CoRuIr₃ (C2/m) by r²SCAN -> absolute local spin moment on Co including SOC 2.05 μ_B, net spin moment μS from a spin-orbit calculation 2.36 μB per formula unit
MnHfO₄ (P2/c) by r²SCAN+U -> absolute local spin moment on Mn including SOC 2.53 μ_B